Calculations on the TS for cleavage of the Sc-N bond of the ScN cluster model ScCl2(H2O)-NHSc(OH)2(H2O) by acid hydrolysis with aqueous H3O⁺ (3 further explicit waters, etchant at 1 mol/L, hydrolysis; at this point: Sc-N breaks and 2 H transfers) with ωB97M-V/SMD//B3LYP-D4 yield a Wiberg bond order (WBO) of the scandium–nitrogen bond to the leaving group of 0.10, a net atomic charge of the scandium centre from intrinsic atomic orbitals of 1.18 e and an intrinsic atomic orbital (IAO) charge of the departing nitrogen of -1.00 e.
With ωB97M-V/SMD//B3LYP-D4, we obtain for the first saddle point on the reaction path for Sc–N bond rupture by H3PO4 in water-solvated ScCl2(H2O)-NHSc(OH)2(H2O) (cluster model for ScN) (3 further explicit waters, etchant at 1 mol/L, a path on which the metal first binds the new group; at this point: Sc-O forms) a Wiberg bond order (WBO) of the scandium–nitrogen bond to the leaving group of 0.49, a net atomic charge of the scandium centre from intrinsic atomic orbitals of 1.19 e, an intrinsic atomic orbital (IAO) charge of the departing nitrogen of -1.00 e and a Wiberg index for the partially formed Sc-O bond of 0.06.